DFT results

Within HSE06, monoclinic ordered Ta₀.₅Nb₀.₅PtPd₄ (space group No. 12) ([100] axis strained uniaxially by +4.5%) is found to have an electronic density of states near the Fermi level (within about 0.4 eV) of 0.413 states/eV per atom, an elastic strain energy of 16.14 meV per atom and a uniaxial stress (tension positive) of 7.599 GPa.